SiC (F-43m), fully relaxed (111)[11-2] shear deformation by r2SCAN => ΔV/V_0 at shear strain γ = 1.4% 0.0 %, ΔV/V_0 at shear strain γ = 3.5% 0.0 %, ΔV/V_0 at shear strain γ = 7% -0.1 %, ΔV/V_0 at shear strain γ = 10.5% -0.2 %, ΔV/V_0 at shear strain γ = 14% -0.4 %, ΔV/V_0 at shear strain γ = 17.5% -0.8 %
non-crystalline SiO2 with 4.1 surface OH groups per square nanometer, reaction O-H* + Ru(tmm)(CO)3 → O-Ru(CO)3(tmm·H)* (Ru(tmm)(CO)3 = tricarbonyl(trimethylenemethane)ruthenium) at a full inhibitor layer of butanoic acid (bound by nPrCOOH + OH* → C4H7O2* + H2O; 3.4 per nm²), less one molecule per cell,, supercell area of 1.45 nm² by r2SCAN+rVV10 (remark: an unconfirmed saddle; one patch of a glass that a learned potential made; the slab has a lower form) => H–C distance between the reacting atoms in the transition state 1.23 Å, Ru–O distance between the reacting atoms in the transition state 3.20 Å, O–H distance between the reacting atoms in the transition state 1.60 Å, Ru–C distance between the reacting atoms in the transition state 2.42 Å
the reaction CHOH* → COH* + H* on Si-terminated NiSi2(111) by harmonic transition-state theory on rev-vdW-DF2 (remark: this method missed its lab check on barriers) => log10(k_1/s⁻¹), forward step, T = 200 °C -0.9, log10(k_1/s⁻¹), forward step, T = 300 °C 1.5, log10(k_1/s⁻¹), forward step, T = 400 °C 3.2, log₁₀(k_−1/s⁻¹), reverse step, per site with θ = 1 for each reacting adsorbate, T = 300 °C 6.4
gas-phase ion-pair formation e⁻ + Ta(SiMe3)Cl4 → TaCl4⁻ + SiMe3⁺ + e⁻ by B2GP-PLYP-D3(BJ)//ωB97X-D3(BJ) (remark: not checked against measurements; a ground state's spin is unsure) => thermochemical threshold E_th(0 K) 6.71 eV
AlN (0001) face with adsorbed fluorine (F/top-layer Al atomic ratio = 0.75), Cl atom (bonded to Al of the surface) of reacted SiCl4 (split into Cl3Si (on F) and Cl (on Al)), surface coverage 1.00 nm⁻² by PBEsol ΔSCF on r2SCAN+rVV10 geometries (remark: its lab check passed, but had no case like this; the slab has an unscreened polarization field; the slab's own field lowers the top's lines by roughly 0.55 eV against the substrate's; other products may be lower) => E_B(Cl 2p3/2) (adsorbate-free surface E_vac = 0, calibrated to one experimental line) 205.62 eV
Rh (Fm-3m), V_Rh-mediated W_Rh diffusion, path: the lowest for long-range travel by RPBE => migration barrier E_m 2.13 eV
Ru(0001) (clean surface), reaction [C2H2N3]H* + HfCp(NMe2)3 → [C2H2N3]Hf(C5H5)(NMe2)2* + HNMe2 (HfCp(NMe2)3 = (cyclopentadienyl)tris(dimethylamido)hafnium) at a full inhibitor layer of 1,2,4-triazole (bound by triazole → C2H3N3*; 3.8 per nm²), less one molecule per cell,, supercell area of 1.57 nm² by r2SCAN+rVV10 (remark: an unconfirmed saddle) => reacting H-N distance at the transition state (shorter of two) 1.32 Å, longer reacting H-N distance at the transition state 1.32 Å, reacting Hf-N distance at the transition state (shorter of two) 2.20 Å, longer reacting Hf-N distance at the transition state 2.58 Å
a free-standing (112) film of 3 cation layers cut from tetragonal (P42/nmc) HfO2, indexed on a 3.6 × 3.6 × 5.2 Å cell, bare, held to its symmetry by r2SCAN+rVV10 (remark: not checked against measurements; keeps its phase only while its symmetry is held; the k-mesh can miss a band edge) => electron affinity from the bulk CBM, averaged over both surfaces 1.44 eV
bare TiN(100) following fluorine adsorption, 16.8 × 10¹⁴ cm⁻² F added, cell area 0.71 nm² by r2SCAN+rVV10 (remark: a rebuilt layer, which a real surface needn't reach; the slab may be too thin) => average Bader charge before modification on lifted surface Ti bonded to 1 added F 1.78 e, Bader charge after modification (mean), lifted surface Ti bonded to 1 added F 2.08 e, avg. Ti–N backbond length, pre-modification (only bonds left intact, raised surface Ti with 1 added F attached) 2.123 Å, average length of the intact Ti–N back bonds after surface modification (lifted surface Ti bonded to 1 added F) 2.161 Å
the gas-phase dissociative electron attachment e⁻ + GaCl3(PMe3) → GaCl2(PMe3)⁻ + Cl by B2GP-PLYP-D3(BJ)//ωB97X-D3(BJ) (remark: not checked against measurements) => thermochemical threshold E_th(0 K) 2.41 eV
LaPd2Si2 (I4/mmm), J ⟂ [100] within the (001) surface plane, single crystal, Fuchs-Sondheimer-type diffuse surfaces with p = 0 by r2SCAN + a Boltzmann size-effect model (remark: not checked against measurements; its bulk resistivity comes from a calculation that missed its lab check) => square-wire resistivity at 295 K and 5 nm linewidth 59.4 μΩ·cm, square-wire resistivity at 295 K and 10 nm linewidth 42.1 μΩ·cm, square-wire resistivity at 295 K and 20 nm linewidth 33.3 μΩ·cm
wurtzite-type Al0.75Sc0.25N with boron substituted on 8.33% of the cation sites, (0001) film, -3% epitaxial strain, one Al32Sc12B4N48 SQS supercell by r2SCAN+rVV10 (remark: not checked against measurements) => longitudinal acoustic velocity along c (open circuit) 9.96 km/s
gas-phase ion-pair formation e⁻ + AlCl2(OtBu) → AlCl(OtBu)⁺ (rearranged) + Cl⁻ + e⁻ by ωB97M-V//ωB97X-D3(BJ) (remark: not checked against measurements) => thermochemical threshold E_th(0 K) 8.38 eV
self-standing TiO2(100) film of 6 cationic layers derived from the bulk brookite structure, hkl in the 9.2 × 5.4 × 5.1 Å cell setting, 3 HF/28 Å² adsorbed on each face by HSE06 on r2SCAN+rVV10 geometries (remark: not checked against measurements; some molecules are loosely bound and turn easily; sensitive to the arrangement of H) => absolute vacuum-level difference between the two surfaces 0.01 eV, Δ(E_vac − E_VBM) relative to the bare film (bulk VBM, mean of the two faces) 0.07 eV
amorphous La2Si2O7 network, reaction Si-O + H2O → Si-OH + H-O of one molecule with one Si-O bond, at one 1.61 Å bond picked for a low transition state, with the attacked Si bonded to 4 O, and the leaving O to 1 Si and 2 La at angles of 115° and 144° to the bond, before the molecule comes by r2SCAN+rVV10 (remark: a learned potential made the glass) => Bader atomic charge Q of the attacked silicon centre 3.21 e, Bader effective charge of the departing O atom -1.55 e
monoclinic β-Ga2O3 (C2/m) with 2.5% of the Ga atoms replaced by Nb (9.5×10²⁰ cm⁻³), ordered array of neutral impurities, 6 nearest-neighbor O, pure host's r2SCAN lattice, local symmetry C_s, spin-orbit coupling neglected by r2SCAN (remark: not checked against measurements; dopant states pin the Fermi level, so the carrier count is an estimate) => mean energy of the second-lowest majority-spin Nb d level in the conduction band (above the valence band edge) 4.13 eV, bottom of the second-lowest majority-spin Nb d level in the conduction band (above the valence band edge) 4.12 eV, top of the second-lowest majority-spin Nb d level in the conduction band (above the valence band edge) 4.14 eV, filling of the second-lowest majority-spin Nb d level in the conduction band 0.0 %, share on Nb of the second-lowest majority-spin Nb d level in the conduction band 76 %
Ir(111), with a quarter layer of O in fcc hollows (2×2), Si atom (bonded to 3 C and Cl) of intact adsorbed SiMe3Cl, coverage 0.98 per nm² by RPBE ΔSCF on r2SCAN+rVV10 geometries (remark: not checked against measurements; at best metastable, as a reacted form is lower) => Si 2p3/2 core-level shift relative to Si bonded to 3 C and Cl in gas-phase SiMe3Cl (adsorbate-free surface's work function added) -0.44 eV
gas-phase decomposition of the GeF2(OH)⁻ anion to OH⁻ and neutral GeF2 by ωB97M-V//ωB97X-D3(BJ) (remark: not checked against measurements) => dissociation energy at 0 K 3.50 eV
W(110) (clean surface), reaction HfI4 → HfI3* + I* at a full inhibitor layer of butylphosphonic acid (bound by BuPO3H2 → PC4H10O3* + ½ H2; 5.4 per nm²), less one molecule per cell,, cell footprint 1.48 nm², gas pressure set to 10 Pa by transition-state theory on r2SCAN+rVV10 (remark: not checked against measurements; from a constrained structure, not a true saddle; the inhibitors move aside, over an unknown barrier; the reference layer relaxed to a lower form; the top may be a constrained point on the way into the layer; with estimated vibrations) => Arrhenius activation energy for reaction from the adsorbed state (250 °C) 1.50 eV, log10(A / s⁻¹) for the reaction from the adsorbed state at 250 °C 12.1, log10 of the forward rate constant from the adsorbed state (s⁻¹) at 250 °C -2.4, log10(k_−1/s⁻¹) for the reverse step at 250 °C 7.7, log10 of the forward rate per site in s⁻¹ at 250 °C, ignoring the reverse reaction -11.3
gas-phase dissociative electron attachment e⁻ + AlMe(tBu) → Al(tBu) + CH3⁻ by r2SCAN-D4//ωB97X-D3(BJ) (remark: not checked against measurements) => thermochemical threshold E_th(0 K) 2.16 eV
an adlayer of N(CH3)2 on Si-terminated HfSi(210) (axes b < c < a), 1.07 nm² cell by r2SCAN+rVV10//rev-vdW-DF2 (remark: not checked against measurements) => mean energy of formation per adspecies at a surface density of 0.9 nm⁻², relative to CH4(g), NH3(g) and H2(g) 1.24 eV, mean energy of formation per adspecies at a surface density of 1.9 nm⁻², relative to CH4(g), NH3(g) and H2(g) 1.21 eV, mean energy of formation per adspecies at a surface density of 2.8 nm⁻², relative to CH4(g), NH3(g) and H2(g) 1.23 eV, mean energy of formation per adspecies at a surface density of 3.7 nm⁻², relative to CH4(g), NH3(g) and H2(g) 1.24 eV, mean energy of formation per adspecies at a surface density of 4.7 nm⁻², relative to CH4(g), NH3(g) and H2(g) 1.31 eV, mean energy of formation per adspecies at a surface density of 5.6 nm⁻², relative to CH4(g), NH3(g) and H2(g) 1.62 eV
gaseous Fe(C2H4)(CO)3, name: tricarbonyl(ethylene)iron by B2GP-PLYP-D3(BJ)//ωB97X-D3(BJ) (remark: not checked against measurements; the double hybrid and the other functionals disagree; spin-contaminated) => negative-ion vertical detachment energy 1.17 eV
the gas-phase dissociative electron attachment e⁻ + Pd(OH) → Pd + OH⁻ by CCSD(T)//ωB97X-D3(BJ) (remark: not checked against measurements) => thermochemical threshold E_th(0 K) 0.56 eV
elementary step SiH3F* + * → SiH3* + F* on TaSi2(10-12) with Si termination by harmonic transition-state theory on RPBE//rev-vdW-DF2 => log10(k_1/s⁻¹), forward step, T = 200 °C 7.2, log10(k_1/s⁻¹), forward step, T = 300 °C 8.2, log10(k_1/s⁻¹), forward step, T = 400 °C 8.8, log₁₀(k_−1/s⁻¹), reverse step, per site with θ = 1 for each reacting adsorbate, T = 300 °C 6.9, log10 of the reaction probability per gas-surface collision at 300 °C -6.1